Computed values

Compound  Space group  Case  Method  Result
MnFeS3  P21/m, no. 11  -  GGA-PBEsol  density of states within about 0.2 eV of the Fermi level 0.711 states/eV per atom; spin polarisation near the Fermi level -32.45 %; largest spin moment on one atom 2.197 μB
Ga3PdPt2LaCa2  Amm2, no. 38  at 3 GPa  HSE  density of states within about 0.2 eV of the Fermi level 0.432 states/eV per atom
AgPt  R-3m, no. 166  at 7.5 GPa  vdW-DF-cx  density of states within about 0.2 eV of the Fermi level 0.678 states/eV per atom; mean Fermi velocity 5.312 10⁵ m/s
InSc2Te  R3m, no. 160  -  optB88-vdW  density of states within about 0.2 eV of the Fermi level 0.856 states/eV per atom; mean Fermi velocity 2.454 10⁵ m/s
Pb4Bi2O  I4/mmm  -  GGA-PBEsol  density of states within about 0.2 eV of the Fermi level 0.244 states/eV per atom
BiTe  Fm-3m, no. 225  -  PBEsol+SOC  density of states within about 0.2 eV of the Fermi level 0.564 states/eV per atom; mean Fermi velocity 10.55 10⁵ m/s
Sc4PbTe3  Pm-3m  -  DFT-LDA  density of states within about 0.2 eV of the Fermi level 0.475 states/eV per atom
Zn2NiSc3  P-3m1, no. 164  at 12 GPa  r²SCAN  density of states within about 0.2 eV of the Fermi level 0.598 states/eV per atom